DFT results

1. Si, N–Sb complex (N_i–Sb_Si), charge 0, atom: Sb with 4 Si at 2.54 to 2.78 Å, part of the defect: HSE06 ΔSCF on r²SCAN geometries (remark: such values missed their lab check, which had only other elements; one k-point can split like atoms by about 0.3 eV) Sb 3d core-level binding energy shift relative to substitutional Sb on the Si site in charge state +1 -0.97 eV